{"formula": "kesterite copper zinc tin selenide", "sg": "I-4", "case": "In_Cu (site 1 of 2), 1 in 8", "xc": "DFT-r2SCAN", "lattice parameter along the a axis [angstrom]": 5.781, "cell parameter along the c axis [angstrom]": 11.52, "average of the 4 shortest interatomic distances from the doping site [angstrom]": 2.621, "relative change in volume per atom [%]": 4.079}
{"formula": "KSnH", "sg": "P-1", "case": "As substituting for Sn, 1 in 12", "xc": "DFT-r2SCAN", "lattice parameter along the a axis [angstrom]": 4.676, "cell length b [angstrom]": 5.362, "cell parameter along the c axis [angstrom]": 7.086, "avg. dopant–NN distance [angstrom]": 1.534, "relative change in volume per atom [%]": -0.649}
{"formula": "Pd9TiMg2", "sg": "P4/mmm", "case": "W_Ti, 1 in 4", "xc": "DFT-PBEsol", "remark": "doubtful", "energy of substitution [eV]": 1.81}
{"formula": "A15 AuV3", "case": "Al_Au, 1 in 8", "xc": "r2SCAN+SOC", "energy of substitution [eV]": -0.92}
{"formula": "Al8NiZr2", "sg": "P4/mmm", "case": "neutral Al_Zr, 33-atom cell", "xc": "DFT-HSE06", "average DOS within approximately ±0.4 eV of the Fermi level [states/eV per atom]": 0.285}
{"formula": "PdPt2LaSi2", "sg": "P-3m1", "case": "(10-10) facet, 10.9 Å film", "xc": "SG4", "vacuum work function [eV]": 4.41}
{"formula": "iridium dinitride", "sg": "P2_1/c", "case": "Sr_Ir, 1 in 12", "xc": "OFR2", "remark": "doubtful: it includes the strain energy of another functional's geometry", "energy of substitution [eV]": 1.39}
{"formula": "Mn5Ge", "sg": "Cmmm", "xc": "optPBE-vdW", "remark": "doubtful", "average DOS within approximately ±0.2 eV of the Fermi level [states/eV per atom]": 1.125, "spin polarisation in the vicinity of the Fermi level [%]": 8.75, "maximum local spin moment [μ_B]": 2.436}
{"formula": "K3PdH5", "sg": "P4/mbm", "case": "Ba substituting for K (10-fold site), 1 in 12", "xc": "DFT-PBEsol", "cell spin magnetic moment [μ_B]": 1, "maximum local spin moment [μ_B]": 0.064}
{"formula": "Mn2Cr3GaS8", "sg": "R-3m", "xc": "DFT-HSE06", "calculated width of the largest electronic gap close to E_F [eV]": 1.598, "calculated energy of the lowest unoccupied state relative to the highest occupied state [eV]": 1.598, "maximum local spin moment [μ_B]": 4.418}
{"formula": "Sc3Te2S2", "sg": "C2/m", "case": "(110) surface, 10.7 Å film", "xc": "MS-PBEl", "remark": "doubtful: it includes the strain energy of another functional's geometry", "specific surface energy [J/m^2]": 0.55}
{"formula": "Ga2AgRh2", "sg": "P4/mbm", "xc": "DFT-r2SCAN", "atomic volume [Å^3/atom]": 14.8}
{"formula": "TlLu3C", "sg": "Pm-3m", "case": "Cl_C, 1 in 8", "xc": "DFT-r2SCAN", "lattice parameter along the a axis [angstrom]": 4.776, "average of the 6 shortest interatomic distances from the doping site [angstrom]": 2.542, "relative change in volume per atom [%]": 1.662}
{"formula": "La2Al4Sn3Si", "sg": "Amm2", "xc": "DFT-HSE06", "heat of formation [eV per atom]": -0.28}
{"formula": "ZnAgPt2Sc4", "sg": "R-3m", "case": "(11-20) facet, 11.6 Å film", "xc": "r2SCAN+SOC", "calculated bandgap energy [eV]": 0.00}
{"formula": "Zr3MoRu2Si3", "sg": "Cm", "case": "neutral Si vacancy (next to 1 Mo, 2 Ru and 6 Zr), 27-atom cell", "xc": "DFT-r2SCAN", "average DOS within approximately ±0.4 eV of the Fermi level [states/eV per atom]": 0.508}